When europous iodide(100) [Pnma] (12.1 Å thick layer) is calculated with HSE, the net magnetization is 2.33 Bohr magnetons per atom.
We ran HSEsol on a neutral phosphorus vacancy (next to 2 Nb and 4 Ta) in MoNbTaP3 [Amm2] (30-atom supercell) and found that its average DOS within approximately ±0.4 eV of the Fermi level is 0.306 states/eV per atom.
When a neutral Te vacancy in AgCuIn2Se2Te2 [C2] (32-atom cell, from the pure elements) is calculated with vdW-DF-C09 (remark: doubtful: it includes the strain energy of another functional's geometry), the ΔEf is 1.69 eV.
When a neutral molybdenum antisite on the tantalum site in Mo2TaTi2 [R-3m] (35-atom supercell) is calculated with GGA-PBEsol, the average DOS within approximately ±0.4 eV of the Fermi level is 1.120 states/eV per atom.
When SnGe2Si3C2 [Cm] is calculated with r²SCAN, the enthalpy of formation is 0.50 eV per atom.
When Ti3Ir2NiGa3 [P-62m] is calculated with r²SCAN, the mean atomic volume is 14.5 Å3/atom.
We ran PET-MAD-S 1.6 (machine-learned potential) on the (10-10) surface of Mo2Zn [P-3m1] (19.1 Å film) and found that its E_surf is 3.13 J/m^2.
When Zr3GeO(110) [Cmcm] (13.4 Å thick layer) is calculated with r²SCAN, the calculated bandgap energy is 0.00 eV.
We ran r²SCAN on the (110) surface of W4Mo3 [C2/m] (4.3 Å film) and found that its vacuum work function is 4.56 eV.
We ran vdW-DF3-opt2 on AgYBaSe3(110) [Cmcm] (4.0 Å thick layer) (remark: doubtful: it includes the strain energy of another functional's geometry) and found that its E_surf is 0.79 J/m^2.
When a (11-20) film of Ta2Nb2C3 (about 8 Å thick (on the ordered crystal's own axes), with W for the outermost Ta) is calculated with HSE, the calculated bandgap energy is 0.00 eV.
We ran optB86b-vdW on ordered RhIn0.2Al0.8(101) [P4/mmm] (8.7 Å thick layer) and found that its vacuum work function is 4.09 eV.
When TiAg2Al9 [P4/mmm] is calculated with SOGGA11, the average DOS within approximately ±0.4 eV of the Fermi level is 0.425 states/eV per atom.
We ran r²SCAN on a neutral zirconium vacancy (next to 3 C) in InZr3CN [P-3m1] (36 atoms per supercell, pure elements as reference) and found that its ΔEf is 5.31 eV.
We ran r²SCAN+SOC on the (110) surface of Y5GaAl4 [P4/mmm] (7.5 Å film) and found that its vacuum work function is 3.69 eV.
When mercury replacing cadmium (next to 2 S and 2 Se) in ZnCd3S3Se [Amm2] (1 out of 12) is calculated with DFT-LDA, the calculated width of the largest electronic gap close to EF is 0.603 eV and the calculated HOMO-LUMO energy gap ΔEHL is 0.603 eV.
When a (11-20)-cut slab of NiCoIn2Sb2 (slab thickness ca. 9 Å, Miller indices {110} in the underlying cubic lattice, Ag substitution at the outermost Co positions) is calculated with WC, the average DOS within approximately ±0.2 eV of the Fermi level is 0.364 states/eV per atom.
When manganese replacing cobalt in Al3Co2 [I4/mmm] (1 out of 10) is calculated with mBEEF (remark: doubtful: it includes the strain energy of another functional's geometry), the energy of substitution is 1.39 eV.
When GaIn4As3Sb2(010) [Cm] (8.7 Å thick layer) is calculated with SOGGA, the CBM depth below vacuum is 3.84 eV.
We ran HSE12 on the (110) surface of CrNi5 [P4/mmm] (8.6 Å film) (remark: doubtful: it includes the strain energy of another functional's geometry) and found that its E_surf is -0.07 J/m^2.
When palladium replacing silicon (9-fold site) in pentaniobium trisilicide [Fmmm] (1 out of 12) is calculated with r²SCAN, the lattice parameter a is 9.347 Å, the b is 9.322 Å, the lattice parameter c is 11.93 Å, the mean dopant-site bond length (CN = 9) is 2.652 Å and the ΔV_atom/V_atom is 0.906 %.
When InCuSrSe3(010) [P21/m] (10.1 Å thick layer) is calculated with DFT-LDA, the calculated Eg^dir is 0.968 eV.
We ran GGA-PBEsol on the (110) surface of LaNiBi [F-43m] (9.4 Å film) and found that its CBM depth below vacuum is 3.02 eV.
We ran MACE-MPA-0 (machine-learned potential) on PdPt2Si4 [R-3m] and found that its mean atomic volume is 16.0 Å3/atom.